Simulation summary

1. LaPtGe (I41md), (110) surface, 6.0 Å film: GGA-PBEsol E$_{surf}$ 1.15 J/m^2
2. α-Ti, (0001) surface plane, 20.4 Å slab: optB88-vdW (remark: doubtful: it includes the strain energy of another functional's geometry) E$_{surf}$ 2.13 J/m^2; vs experimental value: Ti (P63/mmc): mean surface energy = 1.7 J/m²
3. orthorhombic O$_{5}$Ta$_{2}$ (No. 59), (010) surface plane, 19.7 Å slab: LDA (remark: doubtful: it includes the strain energy of another functional's geometry) E$_{surf}$ 1.06 J/m^2
4. cubic AuSn$_{2}$ (No. 225), (111) surface plane, 15.3 Å slab: GGA-PBE (remark: doubtful: it includes the strain energy of another functional's geometry) E$_{surf}$ 0.35 J/m^2
5. monoclinic Ni$_{3}$PdSi$_{4}$ (No. 11), (010) surface plane, 5.1 Å slab: PET-OMat-S (machine-learned potential) E$_{surf}$ 1.46 J/m^2
6. rhombohedral Al$_{2}$As$_{5}$GaIn$_{2}$ (No. 160), (11$\bar{2}$0) surface plane, 8.3 Å slab: AM05 (remark: doubtful: it includes the strain energy of another functional's geometry) E$_{surf}$ 0.58 J/m^2
7. α-quartz GeO$_{2}$, (0001) surface plane, 9.5 Å slab: r2SCAN+SOC (remark: doubtful: it includes the strain energy of another functional's geometry) E$_{surf}$ 0.80 J/m^2
8. GaAlN2 (P3m1), (11-20) surface, 9.4 Å film: LAK (remark: doubtful: it includes the strain energy of another functional's geometry) E$_{surf}$ 2.18 J/m^2
9. monoclinic Al$_{2}$Cu$_{3}$ (No. 12), (001) surface plane, 4.3 Å slab: MACE-MPA-0 (machine-learned potential) E$_{surf}$ 1.36 J/m^2
10. tetragonal AgTi$_{2}$ (No. 139), (001) surface plane, 11.8 Å slab: PET-OMat-S (machine-learned potential) E$_{surf}$ 2.51 J/m^2
11. rhombohedral AuPd (No. 166), (10$\bar{1}$0) surface plane, 4.9 Å slab: EAM (force field) E$_{surf}$ 1.32 J/m^2
12. cubic Fe$_{2}$MnSi (No. 225), (110) surface plane, 7.7 Å slab: GGA-PBEsol (remark: doubtful: it includes the strain energy of another functional's geometry) E$_{surf}$ 2.72 J/m^2